First-principles data

4H-SiC in P63mc, Be on C's site, 4H polytype, charge +2, on the C site with 4 Si at 1.89 Å by r²SCAN => Bader charge of Si (one atom 3.0 Å from the defect's centre) 2.74 e, Bader charge of C (one atom 3.1 Å from the defect's centre) -2.68 e, Bader charge of C (mean over 2 atoms 3.2 Å from the defect's centre) -2.70 e, Bader charge of C (one atom 3.3 Å from the defect's centre) -2.72 e, Bader charge of C (one atom 3.7 Å from the defect's centre) -2.64 e
Si(100)-(2×1), with one H on each dimer atom, surface Si atom (bonded to H and 3 Si, and to Cu of the adsorbate; level with the adsorbate-free surface's top heavy atom) beside the adsorbed product of the step Si-H* + Cu(hfac)2 → Si-Cu(hfac)* + Hhfac, coverage 0.85 per nm² by r2SCAN on r2SCAN+rVV10 geometries (remark: the product may have lower forms) => Bader charge of Si (ground state) 0.53 e, Bader charge of Si (with the core hole, counting its charge) -0.67 e
α-cristobalite SiO2(101) with 4.9 Q³ silanols/nm², Si atom (in C4H12NO3Si; bonded to 2 H and N, and to O of the surface) of the adsorbed product of the step O-SiH2(NEt2)* + O3 → O-SiH2(NEtCHMe-OOOH)* (earlier: SiH2(NEt2)2 binds at O-H and loses NEt2 as HNEt2), surface concentration Γ = 0.61 nm⁻² by r2SCAN on r2SCAN+rVV10 geometries (remark: the product may have lower forms) => Bader charge of Si (ground state) 2.90 e, Bader charge of Si (with the core hole, counting its charge) 2.52 e, adsorbate's gain of Bader electrons with the core hole (which overstates the charge transfer) 0.21